ZnMgBa<sub>2</sub>Ge<sub>2</sub> (P-4m2, tetragonal)
functional: HSE06 hybrid DFT
electronic density of states near the Fermi level (within about 0.4 eV): 0.094 states/eV per atom
mixing enthalpy with respect to P4/nmm BaMgGe and P4/nmm BaZnGe: 5.306 meV per atom

CoCN2 (P63/mmc)
functional: optPBE-vdW
electronic density of states near the Fermi level (within about 0.4 eV): 0.425 states/eV per atom